Formula  Case  Method  Remark  Result
single-silanol-terminated (101) surface of α-cristobalite SiO2 with a hydroxyl density of 4.9 nm⁻²  etch step (*O)2SiF2 + HBr(g) → (*O)SiBrF2 + *OH (HBr breaking the Si-O back bond; once the site has reacted with 1 HF), 1.63 nm² cell  HSE06-D3(BJ)//r2SCAN+rVV10  -  calculated gap of the thin slab with its surface states (before the step) 7.72 eV; highest occupied level of the slab (before the step, relative to vacuum) -9.14 eV; lowest unoccupied level of the slab (before the step, relative to vacuum) -1.41 eV; calculated gap of the thin slab with its surface states (at the transition state) 5.92 eV; calculated gap of the thin slab with its surface states (with the products adsorbed) 7.16 eV
Si(111) with a monolayer of H (one on each outermost Si atom)  etch step (*Si)SiI3 → *SiI + SiI2(g) (SiI2 leaving), 1.15 nm² cell  HSE06-D3(BJ)//r2SCAN+rVV10  its k-points omit Γ, so the gap may be too wide  calculated gap of the thin slab with its surface states (before the step) 1.85 eV; highest occupied level of the slab (before the step, relative to vacuum) -5.55 eV; lowest unoccupied level of the slab (before the step, relative to vacuum) -3.69 eV; calculated gap of the thin slab with its surface states (at the transition state) 1.63 eV; calculated gap of the thin slab with its surface states (after the step, with any gaseous product gone) 1.85 eV; highest occupied level of the slab (after the step, with any gaseous product gone, relative to vacuum) -5.46 eV
a-Si3N4 (NH2 areal density = 4.3 nm⁻², NH areal density = 4.3 nm⁻²)  etch step (*N)3Si(NH2) + HF(g) + H2O(g) → (*N)3SiF + H2O(g) + NH3(g) (HF replacing NH2, with H2O as the proton's relay), at the Si that starts bonded to N at 1.72, N at 1.75, N at 1.77 and N at 1.77 Å, whose 1.72 Å bond breaks, 1.16 nm² cell  HSE06-D3(BJ)//r2SCAN+rVV10  its edge-sharing tetrahedra may be unusually reactive; one patch of a glass that a learned potential made; one site of one small amorphous model; the surface is metastable, as it has a lower form  calculated gap of the thin slab with its surface states (after the step, with any gaseous product gone) 4.51 eV; highest occupied level of the slab (after the step, with any gaseous product gone, relative to vacuum) -5.37 eV; lowest unoccupied level of the slab (after the step, with any gaseous product gone, relative to vacuum) -0.86 eV